DFT results

InGaZnO4 (amorphous, low density, 5.53 g/cm³), O atom (bonded to 1 Ga and 2 Zn; 1.74 Å from the defect) at interstitial H (charge +1; as a hydroxyl; nearest metals Zn at 2.5 Å, In at 2.6 Å, Zn at 2.6 Å, Ga at 2.7 Å and Zn at 2.9 Å) by r2SCAN (remark: not checked against measurements; a learned potential made the glass; the structure isn't a minimum in HSE06; includes a lasting rearrangement of the glass; without the cell's charged background, about 0.2 eV higher per unit of positive charge; with the core hole its sign may differ) → initial-state O 1s core-level binding energy shift relative to the O average in the defect-free film 0.14 eV, initial-state O 1s core-level binding energy shift relative to the same atom in the defect-free structure 0.53 eV